First-principles data

Task: estimate the PBE result for inverse spinel magnesium orthostannate in Imma.
Answer: electron effective mass m* 0.31 m0

Q: What does PBE give for orthorhombic HfZrTi2O8 in Amm2 (remark: doubtful)?
A: The electron effective mass m* is 1.02 m0.

Task: estimate the r2SCAN result for marcasite iron disulphide (uniaxially strained by +1.6% along [001], zero transverse strain) (remark: doubtful).
Answer: electron effective mass m* 1.63 m0

Task: estimate the PBEsol result for monoclinic B12GeC2 in Cm (remark: doubtful).
Answer: electron effective mass m* 0.43 m0

Task: estimate the GFN1-xTB (tight binding) result for 8H-carborundum.
Answer: electron effective mass m* 0.54 m0
In experiments on SiC (phase not stated), the electron mass is 0.6 m_e.

Q: What does PBEsol give for trigonal lanthanum yttriate (LaYO3) in P-3m1 (+3% biaxial strain parallel to (0001), zero out-of-plane strain)?
A: The electron effective mass m* is 1.02 m0.

Task: estimate the PBEsol result for monoclinic ordered Zr0.5Ti0.5O2 in Cm (biaxially strained by +2% in the (001) plane).
Answer: electron effective mass m* 1.05 m0

Task: estimate the GLLB-SC result for a nanosheet of ZrSSe (in-plane ε_xx = ε_yy = +0.8%).
Answer: electron effective mass m* 0.48 m0

Task: estimate the PBEsol result for orthorhombic Mg3NAs in Pnma (remark: doubtful: differences from other cells or methods may come from unequal k-meshes, smearings or other settings).
Answer: electron effective mass m* 0.19 m0

Q: What does r2SCAN give for hexagonal tin(IV) oxide (SnO2) in P6222?
A: The electron effective mass m* is 0.36 m0.
Experiment gives SnO2 (P42/mnm) an electron mass of 0.3 m_e (density-of-states).

Task: estimate the optB88-vdW result for rhombohedral Ti2Pt2GeSi in R3m (biaxially strained by -1% in the (11-20) plane) (remark: doubtful).
Answer: electron effective mass m* 0.53 m0

Q: What does PBE give for orthorhombic SnGe2C3 in Imm2 (remark: doubtful)?
A: The electron effective mass m* is 0.31 m0.

Task: estimate the GLLB-SC result for triclinic H2SeO3 in P1 (external pressure of 6 GPa).
Answer: electron effective mass m* 1.06 m0

Q: What does PW91 give for monoclinic ordered Hf0.25Ti0.75O2 in Cm (-1.5% biaxial strain parallel to (100), zero out-of-plane strain) (remark: doubtful)?
A: The electron effective mass m* is 2.15 m0.

Q: What does PBE give for tetragonal Pb2HfTiO6 in P4mm (biaxially strained by -0.8% in the (001) plane) (remark: doubtful)?
A: The electron effective mass m* is 0.88 m0.

Q: What does PBEsol give for rhombohedral ordered Sc0.75In0.25N in R-3m (+0.8% [0001] uniaxial strain)?
A: The electron effective mass m* is 0.41 m0.